Calculated properties

We ran PBEsol on rescaled r²SCAN geometries (VASP) on C substituting for Ga at the (110) antiphase boundary in cubic gallium phosphide [F-43m] (after in-plane rigid-body translation from the ideal structure, charge state +1, relative to the same site in the bulk) (remark: not checked against measurements; the reference site may not be converged) and found that its site energy ΔE with a coordination shell of 3 P and 1 Ga, 0.9 Å from the central plane of the planar defect is -0.693 eV and its relative energy of the site adjacent to 4 phosphorus atoms at a distance of 2.9 Å from the middle of the fault is 0.203 eV.